{"compound": "InGaZnO₄ in the amorphous phase", "system": "Zn atom (bonded to 4 O; to 5 O without the defect; 3.99 Å from the defect) at interstitial H (charge -1; as H on metal; nearest metals Ga at 1.6 Å, Zn at 1.8 Å, Zn at 2.9 Å, Zn at 3.2 Å and Zn at 3.3 Å)", "method": "HSE06 on r2SCAN geometries", "remark": "such values missed their lab check; a learned potential made the glass; the structure isn't a minimum in HSE06; usually not the lowest form at this charge", "⁶⁷Zn quadrupole coupling constant (C_Q) [MHz]": 19.4}